Co5O8 [Imm2] was studied in r2SCAN+U, where its largest atomic moment equals 2.45 μB, its magnetisation equals 0.00 T and its lead of parallel spins over the best other order equals -15 meV per magnetic atom. Ba3Co2Si2F4 [I4/mmm] was studied in r2SCAN, where its bulk modulus equals 65 GPa. Within r2SCAN, BaRh2Ge2 [P21/c] is found to have a net magnetic moment of 0.00 μB/atom. Within r2SCAN+U, Sr2MnMoO5 [Ima2] is found to have a density of 5.21 g/cm³ and an energy above competing phases of 25 meV/atom. Within PBEsol, Eu2PBr2 [P-3m1] is found to have an energy to lift an f electron into the empty bands, in the Hubbard-I limit of 1.4 eV. TaMnB [P-62m] was studied in PBE, where its net magnetic moment equals 0.00 μB/atom. Within r2SCAN+U, KCoVO4 [I-4] is found to have a volume of 18.0 Å³/atom. Within PBE, Sc3SnO [Pm-3m] is found to have a volume of 17.6 Å³/atom. RbSrBi [Pnma] was studied in DD-r2SCANH with spin-orbit coupling, where its excess of the least direct gap over the band gap by DD-r2SCANH equals 0.00 eV. Within r2SCANh, yttrium selenide fluoride [P21/m] is found to have a net magnetic moment of 0.00 μB/atom. La2Re2O7 [Fd-3m] was studied in r2SCAN, where its net magnetic moment equals 0.00 μB/atom. C5H2NBrCl4 [P1] was studied in r2SCAN+D4, where its net magnetic moment equals 0.00 μB/atom. RbBaIrH6 [F-43m] was studied in HSE06, where its calculated band gap equals 4.28 eV. Sr2Pt2Sn [C2/c] was studied in r2SCAN, where its volume equals 25.1 Å³/atom. ordered SrSe0.5S0.5 [Fd-3m] was studied in r2SCAN+rVV10, where its volume equals 28.8 Å³/atom. Within r2SCAN, BaSiH2 [Pnma] is found to have a volume of 18.6 Å³/atom. Within r2SCAN, CePd4Sb12 [Im-3] is found to have a net magnetic moment of 0.09 μB/atom. Mg3TeS2 [Imm2] was studied in r2SCAN+rVV10, where its density equals 2.86 g/cm³, its energy above competing phases equals 68 meV/atom and its cohesive energy equals 3.75 eV/atom. Na4SnSe4 [P-43m] was studied in r2SCAN+rVV10, where its calculated least direct gap equals 1.02 eV. Fe3O4 [Imma] was studied in r2SCAN+U+rVV10, where its formation energy equals -1.66 eV/atom. As measured, Fe3O4 (Fd-3m) has a formation enthalpy of -1118.4 kJ/mol. Cu2PdCl4 [P4/mcc] was studied in r2SCAN+rVV10, where its volume equals 20.6 Å³/atom. Al3B2P5O20 [P21] was studied in HSE06, where its calculated band gap equals 7.82 eV. Within r2SCAN, Mn6Fe3Sb8 [C2] is found to have a largest atomic moment of 3.82 μB, a magnetisation of 1.01 T, a size of the spin polarisation at Fermi level of 18 % and a lead of parallel spins over the best other order of 15 meV per magnetic atom. Ra5O(O2)F6 [Cm] was studied in HSE06, where its calculated band gap equals 4.33 eV.